Simulation summary

monoclinic Ti4Pd20AgAu11In4 [P2/m] by r2SCAN => Young's modulus 124 GPa
CaCdMn11Al7Si11O44(AsO4) [P1] by r²SCAN+U => Young's modulus 220 GPa
orthorhombic Ba2PdGeSi2 [Pmm2] by r²SCAN+rVV10 => Young's modulus 90 GPa
triclinic EuGe15SiTe31 [P1] by r²SCAN+rVV10 => Young's modulus 25 GPa
monoclinic BeS [Cc] by r2SCAN => Young's modulus 138 GPa
trigonal Sc18Hf4Zn41 [P3] by r2SCAN => Young's modulus 141 GPa
monoclinic Cs2Na2SnSi11As10P2 [Pm] by r2SCAN => Young's modulus 45 GPa
Zn19Sn(CN2)20 [P1] by r2SCAN => Young's modulus 60 GPa
triclinic PbLa3Sb4Se4S8 [P1] by r²SCAN+rVV10 => Young's modulus 49 GPa
monoclinic La7Sc8ThO24 [Pm] by r2SCAN => Young's modulus 210 GPa
monoclinic Cu5AuGa2Al4O12 [P2/m] by r2SCAN => Young's modulus 212 GPa
Cs6Pb5InBr18 [P-1] by r²SCAN+rVV10 => Young's modulus 18 GPa